Relaxed structures from a DFT study of the gas-phase ligand exchange ZrH3Cl + SiH4 → ZrH4 + SiH3Cl

They can include metastable forms and fragments. Learned potentials proposed many of the starting structures.

The reactants' complex (1 Cl, 7 H, 1 Si and 1 Zr atoms, singlet), relaxed in ωB97X-D3(BJ):
10
pbc="F F F"
Zr 0.808 0.591 0.856
Cl 3.069 0.682 1.453
H 0.637 1.4 -0.803
H 0.175 -1.077 1.359
H -0.239 1.701 1.904
Si -0.915 -0.676 -0.979
H -1.283 0.32 0.087
H -1.589 -1.967 -0.737
H 0.573 -0.829 -0.82
H -1.234 -0.145 -2.32
